First-principles data

At the TASK on r²SCAN geometries level, MgZnO2 (Pmc2₁) containing 6.6×10²⁰ cm⁻³ Sn dopants on Zn sites (Sn occupancy of 3.12% of the Zn sites) (non-SOC calculation, ordered alloy host at its undoped r2SCAN lattice constants, periodic neutral impurity array) (remark: not checked against measurements) shows a calculated band center of the Sn s-derived in-gap state above the valence band edge of 2.11 eV, a calculated Sn-s impurity band bottom relative to EV of 2.04 eV, a calculated energy of the top of the Sn s gap level above Ev of 2.13 eV, a filling of the Sn s level in the gap of 100 % and a Sn-projected weight of the Sn s-derived gap state of 28 %.